CrLiSSe (space group R3m, rhombohedral), point defect S$_{Se}^{0}$, 28-atom cell, from the pure elements by MACE-MPA-0 (machine-learned potential) -> energy of formation -0.3 eV
AlBN$_2$ (11-20) (space group P3m1, trigonal), 7.1 Å film by TPSS -> calculated band-gap energy 2.7 eV
Mg$_4$P$_2$Se (space group P4/mmm, tetragonal), point defect V$_{P}^{0}$, 28-atom cell by GGA-PBE -> electronic DOS in a window of about ±0.4 eV centered on the Fermi energy 0.236 states/eV per atom
Mo$_3$TiC$_2$Si$_2$ (space group P3m1, trigonal), point defect Fe$_{Mo}$ (site 2 of 3), 16.7% Fe by r²SCAN -> electronic DOS in a window of about ±0.4 eV centered on the Fermi energy 0.476 states/eV per atom
SiGe (space group P3m1), neutral Si interstitial, 36-atom cell, Si-rich by GGA-PBE (remark: doubtful) -> energy of formation 2.8 eV
sodium tetrachlorobismuthate (space group C2/m, monoclinic), freestanding sheet, 1 layer by HSEsol -> ionisation energy 8.3 eV
SnGe (space group P63/mmc) by LDA -> electronic DOS in a window of about ±0.2 eV centered on the Fermi energy 0.513 states/eV per atom, average Fermi velocity 10.91 10⁵ m/s
awaruite (FeNi$_3$), (111) surface, 8.2 Å film by GGA-PBE -> surface energy 2.0 J m-2
TiKRbCl$_6$ (space group F-43m, cubic) by HSE03 -> calculated width of the largest electronic gap close to E$_F$ 3.141 eV, calculated energy gap between occupied and unoccupied states 3.141 eV
GaAlB$_2$As$_4$ (space group P-42m, tetragonal) by GGA-PBEsol -> mass density 4.839 g/cc, mean nearest-neighbour (NN) spacing 2.212 angstrom, a-axis length 5.154 angstrom, length of lattice vector c 5.399 angstrom, average distance between Al and its 4 nearest neighbours 2.394 angstrom, average distance between B and its 4 nearest neighbours 2.150 angstrom
ordered Mg$_{0.8}$Zn$_{0.2}$O (space group R-3m, rhombohedral), point defect N$_{O}$ (site 3 of 3), 1 in 20 by r²SCAN -> total magnetization of the cell 1 μ_B, max. atomic spin moment m$_s$ 0.496 μ_B
ordered Ge$_{0.5}$Si$_{0.5}$C (space group P6$_3$mc, hexagonal) by RPBE+D3 -> calculated width of the largest electronic gap close to E$_F$ 2.375 eV, calculated energy gap between occupied and unoccupied states 2.375 eV
Hf$_4$TeSe$_6$S (space group P3m1, trigonal) by PBE+D3(BJ) -> arithmetic mean of the Voigt and Reuss shear moduli 24.94 GPa, aggregate Young's modulus Y (VRH) 60.02 GPa, ΔE$_{mix}$ vs. P-3m1 Hf$_2$Se$_3$S and P-3m1 Hf$_2$TeSe$_3$ 0.169 meV atom⁻¹, Poisson's ratio (Voigt–Reuss–Hill average) 0.203, highest phonon frequency at q = 0 for the cell used in the calculation 291.3 cm^-1
AuCu3-type lanthanum tristannide, point defect Y$_{La}$, 1 in 8 by GGA-PBE (remark: doubtful: it includes the strain energy of another functional's geometry) -> substitution energy 0.5 eV
ordered GaTe$_{0.75}$Se$_{0.25}$ (space group P3m1, trigonal), point defect Te$_{Se}^{0}$, 32-atom cell, from the pure elements by r2SCAN+D3(BJ) -> energy of formation 0.4 eV
Zn5S3Te2 (space group C2) by Stillinger-Weber (force field) (remark: without LO-TO splitting) -> highest-frequency Γ mode without LO–TO splitting 439 cm^-1